crystal & space group & case & theory & remark & defect formation energy [eV] \\
\hline
YSc2RhAl3Si2 & Amm2 & neutral Rh vacancy, 36-atom cell, from the pure elements & PET-OMAD-S (machine-learned potential) & - & 3.2 \\
ordered ZnS0.625Se0.375 & Pmm2, No. 25 & neutral Se(S) (site 3 of 3), 32-atom supercell, referenced to the pure elements & r2SCAN+rVV10+SOC & - & 0.4 \\
W5Mo7 & P2/m, No. 10 & neutral V(Mo) (site 3 of 4), 24-atom cell, Mo-rich growth conditions & r2SCAN+SOC & doubtful: it includes the strain energy of another functional's geometry & 3.4 \\
IrNiSi & P4/nmm, No. 129 & neutral V(Ir), 24-atom supercell, referenced to the pure elements & MACE-MPA-0 (machine-learned potential) & - & 0.7 \\